{"formula": "single B atom on free-standing 1H-MoS2 (monolayer), two S vacancies, one per face, at the shortest possible distance", "case": "TS geometry for crossing the membrane", "xc": "r²SCAN+rVV10", "remark": "bonds of the sheet break open", "frozen-sheet ν̃_harm of the highest guest mode [cm⁻¹]": 827, "2nd highest harmonic vibrational frequency of the guest (sheet fixed) [cm⁻¹]": 700, "3rd largest harmonic wavenumber of the guest, substrate held fixed, imaginary frequencies negative [cm⁻¹]": -365}
{"formula": "one NH3 molecule on free-standing monolayer 1H-MoS2 with a vacancy of one Mo and all its six S neighbours", "case": "at the transition state for passing through", "xc": "r²SCAN+rVV10", "remark": "the gas bonds to the opening on its way, and may stay there; the molecule can also react with the sheet", "frozen-sheet ν̃_harm of the highest guest mode [cm⁻¹]": 3316, "2nd highest harmonic vibrational frequency of the guest (sheet fixed) [cm⁻¹]": 3260, "3rd highest guest harmonic frequency in the rigid-membrane approximation [cm⁻¹]": 2542, "4th highest harmonic vibrational frequency of the guest with the sheet fixed [cm⁻¹]": 1520, "5th highest harmonic vibrational frequency of the guest with the sheet fixed [cm⁻¹]": 1505, "6th highest harmonic vibrational frequency of the guest with the sheet fixed [cm⁻¹]": 1264}